{"formula": "CrNbVO6", "sg": "No. 102", "xc": "r2SCAN", "formation energy with respect to competing phases [meV atom⁻¹]": 9}
{"formula": "Cs2NaLaAs2", "sg": "No. 72", "xc": "r2SCAN", "formation energy with respect to competing phases [meV atom⁻¹]": 1}
{"formula": "CoO", "sg": "No. 194", "xc": "r²SCAN+U", "formation energy with respect to competing phases [meV atom⁻¹]": 23}
{"formula": "InHf2NbO8", "sg": "P1", "xc": "r2SCAN", "formation energy with respect to competing phases [meV atom⁻¹]": 40, "cohesive energy [eV per atom]": 6.81}
{"formula": "MgIO4(IO3)", "sg": "C2", "xc": "r2SCAN", "formation energy with respect to competing phases [meV atom⁻¹]": 128, "cohesive energy [eV per atom]": 3.17}
{"formula": "K2SbAs3Te2", "sg": "No. 2", "xc": "r²SCAN+rVV10", "formation energy with respect to competing phases [meV atom⁻¹]": 30}
{"formula": "Mg2Ru5Sn3", "sg": "No. 12", "xc": "r2SCAN", "formation energy with respect to competing phases [meV atom⁻¹]": 20, "total density of states (TDOS) at EF [per eV per atom]": 0.88}
{"formula": "Ag3F2", "sg": "C2/m", "xc": "HSE06", "formation energy with respect to competing phases [meV atom⁻¹]": -19}
{"formula": "LiMnTe2", "sg": "No. 58", "xc": "r2SCAN", "formation energy with respect to competing phases [meV atom⁻¹]": 26, "total density of states (TDOS) at EF [per eV per atom]": 0.18}
{"formula": "Fe4RuRh3", "sg": "Im-3m", "xc": "r2SCAN", "formation energy with respect to competing phases [meV atom⁻¹]": 14}
{"formula": "Ba2NiFeO6", "sg": "No. 123", "xc": "r2SCAN", "formation energy with respect to competing phases [meV atom⁻¹]": 160, "total density of states (TDOS) at EF [per eV per atom]": 0.54}
{"formula": "RbKBi2O4", "sg": "No. 5", "xc": "r2SCAN", "formation energy with respect to competing phases [meV atom⁻¹]": 6}
{"formula": "SbOCl7", "sg": "No. 8", "xc": "r²SCAN+D4", "formation energy with respect to competing phases [meV atom⁻¹]": 127}
{"formula": "(H3O)K3(HSO4)4", "sg": "No. 1", "xc": "r²SCAN+rVV10", "formation energy with respect to competing phases [meV atom⁻¹]": 13}
{"formula": "FeScAs2O8", "sg": "No. 10", "xc": "r²SCAN+U", "formation energy with respect to competing phases [meV atom⁻¹]": 102}
{"formula": "RbCuCoF6", "sg": "Cc", "xc": "r²SCAN+U", "formation energy with respect to competing phases [meV atom⁻¹]": 1}
{"formula": "Cs8Co2Se6I3", "sg": "No. 8", "xc": "r²SCAN+rVV10", "formation energy with respect to competing phases [meV atom⁻¹]": 79, "cohesive energy [eV per atom]": 3.11}
{"formula": "Li2NiFe3F12", "sg": "No. 3", "xc": "r²SCAN+U", "formation energy with respect to competing phases [meV atom⁻¹]": 26}
{"formula": "(As4S4)2(SCl2)", "sg": "No. 1", "xc": "r²SCAN+D4", "formation energy with respect to competing phases [meV atom⁻¹]": 120}
{"formula": "YTeI", "sg": "No. 12", "xc": "r²SCAN+D4", "formation energy with respect to competing phases [meV atom⁻¹]": 28}
{"formula": "Tl3InS4", "sg": "No. 164", "xc": "r²SCAN+rVV10", "formation energy with respect to competing phases [meV atom⁻¹]": 6}
{"formula": "OsSb2Te", "sg": "C2", "xc": "r²SCAN+rVV10", "formation energy with respect to competing phases [meV atom⁻¹]": 9}
{"formula": "BaPd4Ge4", "sg": "No. 87", "xc": "r2SCAN", "formation energy with respect to competing phases [meV atom⁻¹]": 40, "total density of states (TDOS) at EF [per eV per atom]": 0.29}
{"formula": "Li3V7O10", "sg": "P1", "xc": "r²SCAN+U", "formation energy with respect to competing phases [meV atom⁻¹]": 4}